ωB97X-D3(BJ) run on gas-phase MoO₂F₂···BH₃ adduct formed prior to ligand exchange to MoH(O)₂F and BH₂F, singlet finished: B-F distance (bond that the reaction forms) = 3.30 Å, B-F Mayer bond order (bond that the reaction forms) = 0.00